r2SCAN+rVV10 predicts that a surface Hf atom (bonded to 3 O and 3 F, and to S of the adsorbate; 2.7 Å below the adsorbate-free surface's top heavy atom) beside intact adsorbed EtSH on amorphous HfO2 surface with F at an areal density of 6.7 atoms/nm² (coverage 0.84 per nm²) (remark: one small patch, and a learned potential made the glass; the surface is metastable, as it has a lower form) has a shortest Hf-O bond distance of 1.97 Å, a max. Hf-O bond distance of 2.04 Å, a shortest Hf-F bond distance of 2.21 Å, a max. Hf-F bond distance of 2.28 Å and a distance from surface Hf to the bonded S atom of the adsorbate of 2.78 Å.
r2SCAN+rVV10 predicts that a Hf atom (bonded to 4 O, and to 3 O of the surface) of intact adsorbed Hf(OiPr)4 on a-Al2O3 (7.2 OH/nm²) (coverage 0.45 per nm²) (remark: one small patch, and a learned potential made the glass; the surface is metastable, as it has a lower form) has a shortest Hf-O bond distance of 1.93 Å, a max. Hf-O bond distance of 2.25 Å, a shortest adsorbate–surface Hf–O distance of 2.39 Å, a longest Hf–O(surf) bond length of 2.81 Å and a z − z(top heavy atom of the adsorbate-free surface) of 0.5 Å.